{"compound": "HfMoSi", "space_group": "#62", "system": "neutral Mo vacancy defect (VMo), 24-atom supercell", "method": "r2SCAN", "average outward breathing displacement of the defect's nearest neighbours [Å]": -0.057, "greatest distance moved by any host atom [Å]": 0.140}